Task: estimate the TASK result for interstitial O near the interface of amorphous La2O3 on amorphous SiO2 (1.8 Å into the amorphous La2O3 from interface 1, bonded to 4 La at charge +2, bonded to 4 La at charge -2) (remark: one site in one model; a metastable level in HSE06; the defect moves or rebonds away from this site; not converged with the cell's size; its depth differs with its charge; the same calculation in HSE06 missed its lab check).
Answer: thermodynamic charge-state transition energy (+2/+1) measured from the valence band top of amorphous La₂O₃ 1.01 eV

Q: What does TASK give for V_O near the a-La₂O₃/a-HfO₂ interface (site with 2 Hf and 2 La neighbors in amorphous HfO₂, 0.5 Å away from interface 1) (remark: one site in one model; the glass itself may hold the carrier; the same calculation in HSE06 missed its lab check)?
A: The thermodynamic charge-state transition energy (-1/-2) measured from the valence band top of amorphous La₂O₃ is 3.96 eV.